rev-vdW-DF2 predicts that atomic H adsorbed on Si-terminated CoSi2(111) precovered with 5.4 CH3 per nm² (1.12 nm² cell) (remark: the surface itself rearranges) has a shortest bond from adsorbate H to surface Si of 1.51 Å.